La2Au4Ga3Al (space group #21) was studied in r2SCAN-L, where its density of states within about 0.4 eV of the Fermi level equals 0.507 states/eV per atom.

Within LDA, C substituting for B (site 4 of 4) in W3CrB4 (space group P1) (1 in 16) is found to have a density of states within about 0.4 eV of the Fermi level of 0.454 states/eV per atom.

Neutral V_Zn in SrMg2Zn2In2 (space group #166) (49 atoms per supercell) was studied in PBEsol, where its density of states within about 0.4 eV of the Fermi level equals 0.344 states/eV per atom.

Ti_Sc (site 2 of 3) in Sc5PtAu4 (space group #123) (substituted fraction x = 1/20) was studied in SG4, where its density of states within about 0.4 eV of the Fermi level equals 0.848 states/eV per atom.

LiAgMn2TiSe6 (space group #149) was studied in WC, where its density of states within about 0.4 eV of the Fermi level equals 0.506 states/eV per atom, its spin polarisation near the Fermi level equals 42.56 % and its largest spin moment on one atom equals 3.772 μB.

Within r2SCAN+SOC, Na_Sn in ζ′-Au5Sn (substituted fraction x = 1/4) (remark: doubtful) is found to have a density of states within about 0.4 eV of the Fermi level of 0.319 states/eV per atom.

A neutral As-on-Ni antisite in NiZnAs (space group F-43m) (24-atom cell) was studied in HSE03, where its density of states within about 0.4 eV of the Fermi level equals 0.278 states/eV per atom.

Within HSEsol, neutral V_Se (next to 3 Ba and 3 La) in BaLa2Se3 (space group #164) (24 atoms per supercell) is found to have a density of states within about 0.4 eV of the Fermi level of 0.387 states/eV per atom.

ScCoC2 (space group #129) was studied in r²SCAN, where its density of states within about 0.4 eV of the Fermi level equals 0.211 states/eV per atom.

Neutral V_P (next to 5 Co and 1 Ni) in Co3NiP4 (space group #6) (32 atoms per supercell) was studied in HISS, where its density of states within about 0.4 eV of the Fermi level equals 0.272 states/eV per atom.

Within HSE06, Si_Ga in InGeGaTe3 (space group #156) (substituted fraction x = 1/4) (remark: doubtful) is found to have a density of states within about 0.4 eV of the Fermi level of 0.286 states/eV per atom.

IrSn (space group #164) was studied in HISS, where its density of states within about 0.4 eV of the Fermi level equals 0.282 states/eV per atom.

Within PBEsol, neutral V_In in Cu7In (space group #225) (32 atoms per supercell) is found to have a density of states within about 0.4 eV of the Fermi level of 0.302 states/eV per atom.

Hf2Cr3Ir (space group #194) was studied in MS0, where its density of states within about 0.4 eV of the Fermi level equals 0.894 states/eV per atom.

Within HSE06, SrCu (space group #194) (remark: doubtful) is found to have a density of states within about 0.4 eV of the Fermi level of 0.453 states/eV per atom.

Within PBEsol+SOC, Cu_Pd in Na2PdNiO4 (space group #10) (25% Cu substitution) is found to have a density of states within about 0.4 eV of the Fermi level of 0.323 states/eV per atom, a net spin moment of the cell of 8.321 μB, a largest spin moment on one atom of 1.267 μB and a largest orbital moment on one atom, in size of 0.102 μB.

Neutral Pd_Sc (8-fold site) in Sc4PdGa3 (space group #123) (32 atoms per supercell) was studied in HSE03, where its density of states within about 0.4 eV of the Fermi level equals 0.468 states/eV per atom.

Neutral Li_i in Ba2Zr6O13 (space group #12) (42 atoms per supercell) was studied in HSE06, where its density of states within about 0.4 eV of the Fermi level equals 0.122 states/eV per atom.

Ta substituting for Zr in Zr2GaSb3 (space group P-4m2) (1 in 8) was studied in r²SCAN, where its density of states within about 0.4 eV of the Fermi level equals 0.335 states/eV per atom.

Mg substituting for Ge in FeGe2 (space group I4/mcm) (1 in 16) was studied in r²SCAN, where its density of states within about 0.4 eV of the Fermi level equals 0.415 states/eV per atom, its spin polarisation near the Fermi level equals -11.03 %, its net spin moment of the cell equals 14.15 μB and its largest spin moment on one atom equals 2.183 μB.

Pt2Ge (space group #139) was studied in r²SCAN, where its density of states within about 0.4 eV of the Fermi level equals 0.270 states/eV per atom.

Within rMS-RPBEl, Pt_Ni in ScRh2Ni (space group #123) (substituted fraction x = 1/8) is found to have a density of states within about 0.4 eV of the Fermi level of 0.954 states/eV per atom.

Within r²SCAN, neutral V_Zr (next to 5 Ge, 5 Ti and 5 Zr) in Zr5Ti5Ge6 (space group #38) (32 atoms per supercell) is found to have a density of states within about 0.4 eV of the Fermi level of 0.610 states/eV per atom.

Sr3Au2Sn3Pb (space group Cm) was studied in r²SCAN (remark: doubtful: this method may have relaxed the cell to another structure than the given one), where its density of states within about 0.4 eV of the Fermi level equals 0.427 states/eV per atom, its shear modulus (Hill average) equals 19.09 GPa, its Young's modulus (Hill average) equals 50.16 GPa, its highest zone-centre vibration of the computed cell equals 159.5 cm⁻¹ and its energy of mixing from Sr3Au2Sn4 and Sr3Au2Pb4 in the C2/m structure equals 0.063 meV/atom.

Within SG4, Zr3Pd12In (space group #123) is found to have a density of states within about 0.4 eV of the Fermi level of 0.204 states/eV per atom.

Within r2SCAN+rVV10, S_Se (next to 2 Ir and 1 Ni) in IrNiSe4 (space group #12) (substituted fraction x = 1/24) is found to have a density of states within about 0.4 eV of the Fermi level of 0.412 states/eV per atom.

Within LDA, KLiHgF6 (space group #149) (remark: doubtful: the average over energy may be far from the value at the Fermi level itself, and can even change the other way) is found to have a density of states within about 0.4 eV of the Fermi level of 0.609 states/eV per atom.

Neutral V_Zr in Zr2MoSi6 (space group #21) (36 atoms per supercell) was studied in r²SCAN, where its density of states within about 0.4 eV of the Fermi level equals 0.321 states/eV per atom.

Hf_Zr in cubic Laves phase ZrCo2 (substituted fraction x = 1/8) was studied in r²SCAN, where its density of states within about 0.4 eV of the Fermi level equals 1.208 states/eV per atom.

Co_Pt (4-fold site) in Sr2Pt3ZnGe4 (space group #115) (6.67% Co substitution) was studied in r2SCAN+rVV10+SOC, where its density of states within about 0.4 eV of the Fermi level equals 0.414 states/eV per atom.

O substituting for S in TaS2 (space group R-3m) (3.12% O) was studied in rVV10 (remark: doubtful: a reported test of magnetic order or of stability may not show what is said of it), where its density of states within about 0.4 eV of the Fermi level equals 0.377 states/eV per atom.

Neutral V_Cu in AgCu2 (space group #227) (24 atoms per supercell) was studied in HSE06, where its density of states within about 0.4 eV of the Fermi level equals 0.229 states/eV per atom.